First-principles data

HSE06 predicts that an N vacancy plus H close to the interface between Si₃N₄ and a polar face of Al₀.₂₅Ga₀.₇₅N (amorphous Si₃N₄ on Al₀.₂₅Ga₀.₇₅N(0001̄) (N face), interface no. 2, 1.4 Å from the interface into the Si₃N₄) (remark: one site in one model; a metastable level; this method missed its lab check) has a thermodynamic charge transition level ε(+1/0) referenced to the Al₀.₂₅Ga₀.₇₅N valence band maximum of 0.71 eV.
r2SCAN+rVV10 on rev-vdW-DF2 geometries predicts that an ordered monolayer of the thiol C12H10S (R-SH → RS* + ½ H2, R = biphenyl-4-yl) on clean Rh(111) single-crystal surface (4.02 × 10¹⁴ molecules/cm², 2 per cell) (remark: not checked against measurements) has a monolayer formation energy per molecule from the uncoated substrate and the vapor (negative values favorable) of -2.81 eV and a work function of the bare surface of 5.24 eV.
LAK on r2SCAN geometries gives a Ga atom (bonded to 4 O; 3.33 Å from the defect) at an O vacancy (charge 0; the missing O was bonded to 1 In and 2 Ga; nearest metals Ga at 1.5 Å, Ga at 1.7 Å, In at 2.7 Å, Ga at 3.3 Å and Zn at 3.6 Å) in amorphous mixed oxide of indium, gallium and zinc in the atomic proportions 3:2:1 (remark: such values missed their lab check; a learned potential made the glass) a ⁷¹Ga NMR quadrupolar coupling parameter C_Q of -9.6 MHz.
PBEsol on HSE06 geometries predicts that the Mg_C-O_C associate in cubic carbon (C) (space group Fd3̄m) (charge +2, spin 1, about C3v symmetry, nucleus: C with 3 C at 1.48 to 1.49 Å and 1 Mg at 1.87 Å, with the most spin, mean of 3 alike) has an A_iso(¹³C) of 16.9 MHz, a dipolar ¹³C hyperfine coupling constant T (A∥ = a_iso + 2T) of 20.6 MHz and a spin density integrated over the atom's Voronoi cell of 0.337 electrons.
rev-vdW-DF2//r2SCAN+rVV10 predicts that the reaction CoCl2(py)2* + 2 H* (on O) → Co vacancy holding 2 H + CoCl2(py)2(g) (py = pyridine) at a top Co atom (originally bonded to 5 O) on bare CoO(100) (1.42 nm² cell) (remark: not checked against measurements; a state may be metastable; a structure isn't fully relaxed; its electronic state is in doubt) has a desorption energy of the volatile etch product of 2.14 eV.
PBEsol predicts that an isolated Ta adatom at the B-type step (triangular microfacet) on Pd(111) (remark: the same calculation in r2SCAN+rVV10 missed its lab check on metal adatoms; the program warned about an electronic state; one such structure, met by chance) has an adsorption energy referenced to the free atom, for the incorporated or reconstructed state of -10.898 eV.
HSE06 predicts that the Ga_Al-Hf_Al associate in wurtzite aluminium nitride (charge 0, spin 1/2, about C1 symmetry, nucleus: Al with 4 N at 1.87 to 1.90 Å, 5.34 Å from the atom with the most spin) has a quadrupole coupling constant CQ(²⁷Al) of 2.32 MHz, a η of 0.67, a spin density integrated over the atom's Voronoi cell of 0.007 electrons, a local s-channel spin population (PAW-sphere projection) of 0.003 electrons, a p-projected spin magnetization within the atom's PAW sphere of 0.002 electrons and a Nd↑ − Nd↓ in the atom's PAW sphere of 0.001 electrons.
r2SCAN gives an In atom (with a share of the trapped electrons; neighbours O at 2.10, 2.29 and 2.31 Å; nearest metal In at 3.26 Å; 1.68 Å from the defect) at an O vacancy with one H 3.2 Å away (charge -1; as H on metal; the missing O was bonded to 1 In, 1 Ga and 1 Zn; the metals nearest to the vacant site are In at 1.7 Å, In at 2.0 Å, In at 2.3 Å, Zn at 2.3 Å and Zn at 3.7 Å) in amorphous mixed oxide of indium, gallium and zinc in the atomic proportions 5:1:6 (remark: not checked against measurements; a learned potential made the glass; the structure isn't a minimum in HSE06; metals trap two of the electrons, and in HSE06 such forms are almost never as stable as charge +1; without the cell's charged background, about 0.2 eV higher per unit of positive charge; with the core hole its sign may differ) an In 1s binding energy shift in the initial-state approximation, relative to the In mean in the pristine film of 0.45 eV and an In 1s BE shift (initial state only, same atom, defective minus pristine) of 0.10 eV.
HSE06 predicts that Au on Si's site next to Se on Si's site in diamond cubic Si (space group Fd-3m) (charge 0, spin 1/2, about Cs symmetry, nucleus: Si with 3 Si at 2.32 to 2.36 Å and 1 Au at 2.37 Å, 2.37 Å from the atom with the most spin, mean of 2 alike) (remark: sensitive to the k-mesh; the isotropic part lacks core polarization) has a weakest principal silicon-29 hyperfine coupling of -88.8 MHz, a ²⁹Si principal hyperfine coupling constant (intermediate in magnitude) of -90.4 MHz and a ²⁹Si principal hyperfine coupling constant of largest magnitude of -156 MHz.
PBEsol ΔSCF on r2SCAN+rVV10 geometries gives a surface O atom (bonded to 2 In, and to Ti of the adsorbate; 0.1 Å below the adsorbate-free surface's top heavy atom) beside reacted TiCl4 (split into Cl3Ti (on In and O) and Cl (on In)) on bare (111) slab of bixbyite-phase In₂O₃ (coverage = 0.56/nm2) (remark: its lab check passed, but had no case like this; other products may be lower) an O 1s binding energy (referenced to the vacuum level of the adsorbate-free surface, calibrated to one measured line) of 535.67 eV and an O 1s chemical shift referenced to the substrate's own O 1s line of 0.56 eV.
HSE06-D3(BJ)//r2SCAN+rVV10 predicts that the reaction AsH3(g) + H* → AsH2* + H2(g) (exchange with a surface group; the two bonds swap partners) at a surface Sn atom next to Ge on hydrogen-passivated germanium (001) surface with 2×1 periodicity (2.56 nm² simulation cell) (remark: not checked against measurements) has an E_ads before reaction (negative = bound) of -0.31 eV, an energy of the separated products relative to the separated reactants of -0.75 eV, a pre-desorption reaction energy, from separated reactants to adsorbed products of -0.82 eV and a desorption energy of the gas-phase product of 0.07 eV.
RPBE//rev-vdW-DF2 gives Si₃H₈(ads) → SiH₃SiH₂SiH₂(ads) + H(ads) on Si-terminated TaSi₂(101̄2), CH₃O-precovered at 7.9 nm⁻² (periodic surface cell of 1.53 square nanometres) (remark: the layer has a lower arrangement that the search missed; the surface itself rearranges; counts from the reactant's rearranged layer; the top may be too high, as its layer is in a higher form than the reactant's; the search may have missed a lower arrangement of the layer; may include a further rebuilding of the surface; getting through the layer probably has a higher barrier) a transition-state level on the energy profile, with the gas-phase reactant as zero of 2.54 eV.
HSE06 on r2SCAN geometries predicts that an O atom (neighbours Ga at 1.92 Å (which has 5 O), In at 2.18 Å (4 O), In at 2.35 Å (6 O), In at 2.36 Å (6 O); 4.12 Å from the defect) at an O vacancy with one H 2.5 Å away (charge 0; as H on metal; the missing O was bonded to 2 In and 2 Zn; the metals nearest to the vacant site are In at 2.3 Å, Zn at 2.4 Å, Zn at 2.4 Å, In at 2.8 Å and Zn at 2.9 Å) in InGaZnO₄ in the amorphous state (remark: not checked against measurements; a learned potential made the glass; it may ionize in a larger cell; this form is never the stable one in HSE06) has a ¹⁷O isotropic hfcc of -139 MHz, a smallest-magnitude ¹⁷O A-tensor principal component of -128 MHz, an intermediate-magnitude principal value of the ¹⁷O hyperfine tensor of -129 MHz and a largest-magnitude principal component of the oxygen-17 hyperfine interaction of -159 MHz.
r2SCAN predicts that Al on La's site next to N on O's site in hexagonal La2O3 (space group P-3m1) (charge -1, on the O site with 4 La at 2.37 to 2.45 Å, atom: Al with 3 O at 1.82 to 1.85 Å, 1 N at 1.86 Å and 1 La at 3.20 Å, part of the defect) has a ground-state Bader charge of Al of 2.42 e.
r2SCAN+rVV10 gives wz-Al₀.₆₇Sc₀.₃₃N alloyed with As at an anion fraction of 8.33% (fully relaxed Al₃₂Sc₁₆N₄₄As₄ supercell, one special quasi-random structure) an average Z*_Born(As) for directions perpendicular to c of -2.04 e and an average Born effective charge of As, ∥ c of -2.90 e.
r2SCAN with HSE06 band edges predicts that an Oᵢ center in cubic ordered Ga₀.₇₅Al₀.₂₅P (space group P4̄3m) (ordered alloy) (remark: a charge may not be stable; a lower state may be missing) has a transition level (0/2−) above Ev of 2.09 eV and a transition level (0/2−) below Ec of 0.20 eV.
r2SCAN+rVV10 gives the reaction O-H* + ZrBr4 → O-ZrBr3* + HBr (first ligand exchange) on hydroxylated m-HfO₂(1̄11) with 2.3 terminal and 2.3 bridging OH per nm² (computational cell spanning 1.31 nm^2) (remark: this method missed its lab check on barriers; a barrierless path may exist; a higher saddle may lie on the way; a lower path may exist; other bonds change too; the path ends above the lowest product, and the step's own rise may be far lower) an overall energy barrier including desorption (largest rise from any state to a subsequent one) of 1.77 eV.
r2SCAN predicts that rock salt GaN with Mg on 16.7% of the cation sites and Ta on 8.33% of the cation sites (stress-free, one quasi-random Ga36Mg8Ta4N48 cell) (remark: not checked against measurements) has a cell parameter a of 4.267 Å.
HSE06 on r2SCAN geometries gives an O atom (bonded to 3 Ga; to 1 In and 3 Ga without the defect; 3.64 Å from the defect) at an O vacancy (charge 0; the missing O was bonded to 1 In and 2 Ga; nearest metals In at 1.4 Å, Ga at 1.5 Å, Ga at 2.5 Å, In at 3.4 Å and Ga at 3.6 Å) in a-InGaO (In:Ga = 1:5) (remark: such values missed their lab check; a learned potential made the glass) a ¹⁷O QCC (C_Q) of 5.72 MHz.
r2SCAN+rVV10 on rev-vdW-DF2 geometries gives an ordered monolayer of the alkyne C8H6 (R-C≡CH → RCC* + ½ H2, R = phenyl) on clean Al(111) single-crystal surface (4.15 × 10¹⁴ molecules/cm², 2 per cell) (remark: not checked against measurements) a work function of the bare surface of 4.15 eV.
HSE06-D3(BJ)//r2SCAN+rVV10 gives the etch step (*N)SiF3 + HF(g) + H2O(g) → *NH + H2O(g) + SiF4(g) (HF breaking the last Si-N back bond, with H2O as the proton's relay; once the site has reacted with 2 HF) on amorphous Si3N4 with 4.3 F and 4.3 NH per nm² (at the Si that starts bonded to F at 1.57, F at 1.57, F at 1.58 and N at 1.68 Å, whose 1.68 Å bond breaks, 1.16 nm² cell) (remark: its edge-sharing tetrahedra may be unusually reactive; one patch of a glass that a learned potential made; one site of one small amorphous model; the reference surface relaxed to a lower form; the surface is metastable, as it has a lower form) a computed Eg (thin slab with surface states, after the step, any gaseous product desorbed) of 5.07 eV, a vacuum-aligned highest occupied level of the product slab, free of gaseous products of -6.39 eV and a lowest unoccupied energy level of the slab relative to vacuum after the reaction step and removal of any gaseous product of -1.33 eV.
CCSD(T) with a fixed core hole on r2SCAN+rVV10 geometries gives a P atom (bonded to 3 F) of gaseous phosphorus trifluoride (PF3) (isolated, in vacuum) a P 2p3/2 binding energy shift relative to P bonded to 3 H in gas-phase PH₃ of 4.72 eV.
r2SCAN+rVV10 gives Ru(EtCp)2 adsorbed on fluorinated rutile SnO2(110), with 4.7 terminal F and 4.7 bridging F per nm² (molecular adsorption, coverage 0.78 nm⁻²) (remark: not checked against measurements; the gap nearly closes, so it's sensitive to the cell and method; depends on the slab's thickness) an electronic adsorption energy ΔE_ads, exothermic negative of -1.78 eV.
ωB97M-V//ωB97X-D3(BJ) predicts that the gas-phase dissociative ionization e⁻ + Se(NEt2)(OH) → Se(OH) + NEt2⁺ (rearranged) + 2 e⁻ (remark: not checked against measurements) has a thermochemical threshold at 0 K of 7.28 eV.